We ran DFT (r2SCAN) on BaAuGa2Sn (space group Imm2) and found that its calculated band gap is 0.00 eV. When TlBiCr<sub>2</sub>O<sub>8</sub> (space group P-3, trigonal) is calculated with hybrid DFT (HSE06), the calculated band gap is 3.06 eV. We ran DFT (r2SCAN) on BaRh (space group Pnma, orthorhombic) and found that its calculated band gap is 0.00 eV. When Ca4Al6O12Te (space group I-43m) is calculated with hybrid DFT (HSE06), the calculated band gap is 4.19 eV. We ran DFT (r2SCAN) on Er2O2Se (space group P-3m1) (remark: 4f levels left out) and found that its calculated band gap is 2.55 eV. When MoO(PO<sub>4</sub>) (space group P4/n, tetragonal) is calculated with hybrid DFT (HSE06), the calculated band gap is 2.59 eV. We ran r²SCAN+rVV10 on AuICl<sub>2</sub> (space group Pnma, orthorhombic) and found that its calculated band gap is 1.04 eV. When CaAgP (space group Pnma, orthorhombic) is calculated with DFT (r2SCAN), the calculated band gap is 0.58 eV. We ran r²SCAN+rVV10 on RbCrP<sub>2</sub>Se<sub>3</sub>S<sub>4</sub> (space group C2, monoclinic) and found that its calculated band gap is 1.98 eV. When PdAuF<sub>6</sub> (space group P-1, triclinic) is calculated with hybrid DFT (HSE06), the calculated band gap is 1.72 eV. When Sn<sub>2</sub>W<sub>3</sub>Cl<sub>14</sub> (space group P1, triclinic) is calculated with r²SCAN+U+rVV10, the calculated band gap is 0.90 eV. When SrCdP<sub>4</sub>O<sub>12</sub> (space group P2<sub>1</sub>/c, monoclinic) is calculated with hybrid DFT (HSE06), the calculated band gap is 6.61 eV. When Zn<sub>4</sub>NiSe<sub>5</sub> (space group P1, triclinic) is calculated with hybrid DFT (HSE06), the calculated band gap is 1.84 eV. When iron ludwigite (Fe<sub>3</sub>O<sub>2</sub>(BO<sub>3</sub>)) (space group Pbam, orthorhombic) is calculated with hybrid DFT (HSE06), the calculated band gap is 1.55 eV. We ran DFT (r2SCAN) on Y2MgRh5Si2 (space group P4/mbm) and found that its calculated band gap is 0.00 eV. When YFe12B6 (space group R-3m) is calculated with DFT (r2SCAN), the calculated band gap is 0.00 eV. We ran DFT (r2SCAN) on Tb<sub>2</sub>Mn<sub>3</sub>Si<sub>5</sub> (space group P4/mnc, tetragonal) (remark: 4f levels left out) and found that its calculated band gap is 0.00 eV. We ran DFT (r2SCAN) on HfZrRh (space group I4mm) and found that its calculated band gap is 0.00 eV. When Zn<sub>9</sub>In<sub>3</sub>Ga<sub>2</sub> (space group Immm, orthorhombic) is calculated with DFT (r2SCAN), the calculated band gap is 0.00 eV. When (NH<sub>4</sub>)<sub>3</sub>Zr<sub>2</sub>(SO<sub>4</sub>)F<sub>9</sub>·2H<sub>2</sub>O (space group C2/m, monoclinic) is calculated with hybrid DFT (HSE06), the calculated band gap is 6.33 eV. When NaCoPO<sub>4</sub> (space group P2<sub>1</sub>/c, monoclinic) is calculated with hybrid DFT (HSE06), the calculated band gap is 5.05 eV. When RbAlH<sub>2</sub> (space group Pnma, orthorhombic) is calculated with DFT (r2SCAN), the calculated band gap is 1.51 eV. When Sr<sub>3</sub>Ni<sub>2</sub>Ga<sub>3</sub> (space group Cmcm, orthorhombic) is calculated with DFT (r2SCAN), the calculated band gap is 0.00 eV. We ran hybrid DFT (HSE06) on Fr<sub>2</sub>PdSe<sub>2</sub> (space group Immm, orthorhombic) and found that its calculated band gap is 1.76 eV. We ran DFT (r2SCAN) on CaEuAl<sub>3</sub>O<sub>7</sub> (space group P2<sub>1</sub>, monoclinic) and found that its calculated band gap is 0.65 eV. We ran hybrid DFT (HSE06) on C<sub>12</sub>H<sub>12</sub>Cl<sub>2</sub>N<sub>4</sub>O<sub>4</sub>Pd (space group Cc, monoclinic) and found that its calculated band gap is 3.18 eV. We ran hybrid DFT (HSE06) on RbMnThSe<sub>3</sub> (space group Cmcm, orthorhombic) and found that its calculated band gap is 0.00 eV. We ran DFT (r2SCAN) on NaLi<sub>2</sub>CuS<sub>2</sub> (space group Ibam, orthorhombic) and found that its calculated band gap is 2.57 eV. When C28H28CuN2O8 (space group P-1) is calculated with hybrid DFT (HSE06), the calculated band gap is 2.87 eV. We ran r²SCAN+rVV10 on SeIBr (space group Cm, monoclinic) and found that its calculated band gap is 0.92 eV. When La<sub>2</sub>Ir<sub>3</sub>InGa<sub>4</sub> (space group P-4m2, tetragonal) is calculated with DFT (r2SCAN), the calculated band gap is 0.00 eV. We ran DFT (r2SCAN) on Ir₂ScTa (space group P4/mmm) and found that its calculated band gap is 0.00 eV.